First-principles data

Formula  Method  Remark  Result
P-6m2 TaN(10-10) on Pnnm OsP2(101)  r²SCAN+rVV10  this method failed a lab check: work of separation  ideal work of separation 2.59 J m⁻²
Pm-3m FeCo (110)/P6_3/mmc Hf (0001)  r²SCAN+rVV10  -  ideal work of separation 4.66 J m⁻²; shortest nearest-neighbor distance across the interface 2.46 Å; work function difference (film minus the substrate) 0.468 eV
Fm-3m Pt(111) on I4/mmm RbAgO(110)  r²SCAN+rVV10  this method failed a lab check: work of separation  ideal work of separation 0.858 J m⁻²
Pbcn Mo2C (010)/P4/ncc Sr3SiO5 (110)  r²SCAN+rVV10  this method failed a lab check: work of separation  ideal work of separation 1.68 J m⁻²